Simulation summary

crystal, symmetry, system, method, remark, result
1T-HfS2, P-3m1, Y on Hf's site, r2SCAN+rVV10, -, Bader charge of the Y atom (defect charge -1) 1.97 e
monoclinic HfO2, "P2_1/c, No. 14", "Fe-for-Hf substitution, charge 0, spin 2, about C1 symmetry, nucleus: O with 1 Fe at 2.02 Å and 2 Hf at 2.06 to 2.12 Å, 2.02 Å from the atom with the most spin", PBEsol on HSE06 geometries, the ground state is unsure, isotropic ¹⁷O hyperfine coupling a -18.2 MHz; axial ¹⁷O hyperfine coupling b (A∥ = a + 2b) -3.36 MHz; quadrupole coupling eQVzz/h of ¹⁷O -2.34 MHz; net spin on the atom (in its Voronoi cell) 0.198 electrons
polar orthorhombic Hf0.5Zr0.5O2 (space group 29) with cation-site Mg at 3.12% and compensating O vacancies on 1.56% of the O sublattice, -, "(001) film at 0% biaxial strain, one quasi-random Zr16Hf15MgO63 cell, single domain, axis 1 the long one and 3 along the polarization as counted from fluorite", r2SCAN+rVV10, not checked against measurements, elastic constant C11 374 GPa; elastic constant C22 390 GPa; elastic constant C33 390 GPa; elastic constant C23 129 GPa; elastic constant C13 113 GPa; elastic constant C12 146 GPa
amorphous SiO2 with 4.1 OH/nm², -, "reaction O-H* + CoCp2 → O-Co(C5H5)* + CpH (CoCp2 = bis(cyclopentadienyl)cobalt) at a full inhibitor layer of acetic acid (bound by AcOH + OH* → C2H3O2* + H2O; 3.4 per nm²), 1.45 nm² cell, gas at 10 Pa", transition-state theory on optB88-vdW//r2SCAN+rVV10, not checked against measurements; an unconfirmed saddle; one patch of a glass that a learned potential made; the slab has a lower form; with estimated vibrations, Arrhenius activation energy of the reaction from the adsorbed state (250 °C) 1.35 eV; log10 of the rate constant of the reaction from the adsorbed state in s⁻¹ (250 °C) -2.1; log10 of the reverse rate constant in s⁻¹ (250 °C) 10.8; log10 of the reaction probability per collision (250 °C) -11.7
second intermediate in the aqueous cleavage of the Si-Si bond of SiH2(OH)-Si(SiH3)2GeH3 (a cluster model of SiGe) by F⁻, -, "3 further explicit waters, etchant at 1 mol/L, associative path; at this point: with the bond broken and a new group on the center", ωB97M-V/SMD//B3LYP-D4, -, intrinsic atomic orbital charge on the central Si 1.44 e; intrinsic atomic orbital charge on the leaving Si -0.47 e; Si-F Wiberg bond order (new bond) 0.60
the reaction Mo(cyclo[C(CHCH3)CHCHCHCHCH])(PhEt)* → Mo(PhEt)* + cyclo[C(CHCH3)CHCHCHCHCH]* on Mo(321), -, PhEt: ethylbenzene, RPBE//rev-vdW-DF2, "close to its periodic image, so may depend on the cell's size; only an estimate, as no saddle converged", activation barrier from the adsorbed reactant 1.77 eV
oxygen vacancy (V_O) in amorphous gallium zinc oxide with Ga:Zn = 1:5, -, 150-atom sample no. 4, r2SCAN, a learned potential made the glass; not checked against measurements, "mean energy over all O sites, relative to the most stable form found (charge +2, each only locally relaxed) 1.50 eV; standard deviation of the energy over all O sites (charge +2, each only locally relaxed) 0.60 eV"
N vacancy near the interface of a SiO2 layer on the polar faces of Al0.25Ga0.75N, -, "1.3 Å into the Al0.25Ga0.75N from interface 1, the metal face, (0001), of Al0.25Ga0.75N against SiO2, total charge +1, reaction: the N vacancy + H2 → 2 H on its cations", r2SCAN, one path at one site in one model; not checked against measurements, forward barrier 1.17 eV; reverse barrier 1.63 eV; reaction energy (final less initial state) -0.46 eV
amorphous InGaZnO4 with 6.9 OH/nm², -, "reaction C3H9OSi* + H* → C3H10OSi at a full inhibitor layer of (dimethylamino)trimethylsilane (bound by SiMe3(NMe2) + H* → SiC3H9* + C2H7N; 3.4 per nm²), 1.16 nm² cell", transition-state theory on optB88-vdW//r2SCAN+rVV10, r2SCAN+rVV10 missed its lab check on layers' densities and losses; one patch of a glass that a learned potential made; the saddle may be that of another motion; the slab has a lower form, Arrhenius activation energy of the forward reaction (250 °C) 1.33 eV; log10 of the rate constant of the forward reaction in s⁻¹ (250 °C) 0.6; log10 of the reverse rate constant in s⁻¹ (250 °C) 10.9
CuAu-type In0.5Ga0.5As, -, "antisite As on the Ga sublattice, In and Ga in alternate (001) planes (the real alloy is mostly random), charge 0, atom: Ga with 4 As at 2.44 to 2.48 Å, 4.3 Å from the defect", r2SCAN ΔSCF, "such values missed their lab check, which had only other elements; one k-point can split like atoms by about 0.3 eV", core-level Ga 2p binding-energy shift (relative to the perfect crystal) -0.10 eV; initial-state part of the Ga 2p shift (relative to the perfect crystal) -0.03 eV; final-state (screening) part of the Ga 2p shift (relative to the perfect crystal) -0.07 eV
perovskite phase of SrTiO3, -, "(001) film clamped to the lattice of SrNbO3, space group Ima2", r2SCAN+rVV10, not checked against measurements, mean bond length of Sr 2.752 Å; shortest bond of Sr 2.633 Å; effective coordination number of Sr 10.9; largest displacement of Sr from its ideal site 0.17 Å; mean bond length of Ti 1.930 Å; shortest bond of Ti 1.860 Å
BN, "F-43m, No. 216", "W-for-B substitution, neutral, 1 unpaired electron", PBEsol (partly with r2SCAN force constants) + T-matrix and Boltzmann transport, "the same calculation in r2SCAN missed its lab check; leaves out scattering by the defect's spin or reorientation; from a small supercell, whose images affect the defect strongly; the force constants are rough; sensitive to a small gap between the defect's levels", threshold defect concentration (lowering the lattice thermal conductivity at 300 K by 10%) 2.5e+18 cm⁻³; threshold defect concentration (lowering the lattice thermal conductivity at 300 K by 50%) 3.6e+19 cm⁻³